[r2SCAN+rVV10] Nd3HfSb5 (P6_3/mcm, hexagonal): formation energy per atom = -1.1 eV/atom
[r2SCAN+rVV10] Ca2Ti2P2H (I4/mmm, tetragonal): formation energy per atom = -1.0 eV/atom
[HSE] rock-salt barium oxide (Fm-3m, cubic): formation energy per atom = -2.6 eV/atom; vs measured: formation enthalpy = -133.5 kcal/mol (298 K)
[r2SCAN+rVV10] K2F3 (I4/mmm, tetragonal): formation energy per atom = -2.4 eV/atom
[GGA-PBEsol] Sr2GeSe4 (Ama2): formation energy per atom = -1.3 eV/atom
[HSE06+D3] cadmium bromide (Cmcm, orthorhombic): formation energy per atom = -0.9 eV/atom; vs measured: CdBr2 (R-3m): formation enthalpy = -314 kJ/mol (298 K)
[r2SCAN+rVV10] CeTiO4 (P4/nbm, tetragonal): formation energy per atom = -3.5 eV/atom
[r²SCAN] BaCaTi2N4 (P4mm, tetragonal): formation energy per atom = -1.5 eV/atom
[GGA-PBEsol] BaPd2Al2 (P4/nmm, tetragonal): formation energy per atom = -0.7 eV/atom
[r²SCAN] Au2Zn (I4/mmm, tetragonal): formation energy per atom = -0.2 eV/atom
[r²SCAN] CaOsB (P4/nmm, tetragonal): formation energy per atom = -0.3 eV/atom
[r²SCAN] La2ThO4Se (P4/mmm): formation energy per atom = -3.7 eV/atom
[r²SCAN] LiCaYIr3 (R3m, rhombohedral): formation energy per atom = -0.5 eV/atom
[r2SCANh] Sr2GaNbO6 (I4/m, tetragonal): formation energy per atom = -3.0 eV/atom
[r²SCAN] NaNbTeS (P6_3mc, hexagonal): formation energy per atom = -1.0 eV/atom
[r2SCAN+rVV10] NbS2ICl (Cm, monoclinic): formation energy per atom = -1.0 eV/atom
[r²SCAN] CuIn3 (P4/mmm, tetragonal): formation energy per atom = 0.1 eV/atom
[r²SCAN] Rh3In (P6_3/mmc, hexagonal): formation energy per atom = -0.2 eV/atom
[r2SCAN+rVV10] RhReAs2Te2 (P2_12_12, orthorhombic): formation energy per atom = -0.3 eV/atom
[r²SCAN] PtAuGa4 (P4/mmm, tetragonal): formation energy per atom = -0.4 eV/atom
[r²SCAN] TiS (P63/mmc): formation energy per atom = -1.6 eV/atom; vs measured: formation enthalpy = -65 kcal/mol (298 K)
[r²SCAN] LiGa2 (I4/mmm, tetragonal): formation energy per atom = -0.1 eV/atom
[r²SCAN] Li3Sc3Ge2As (P-62m, hexagonal): formation energy per atom = -0.9 eV/atom
[r²SCAN] SrLuReH6 (F-43m, cubic): formation energy per atom = -0.6 eV/atom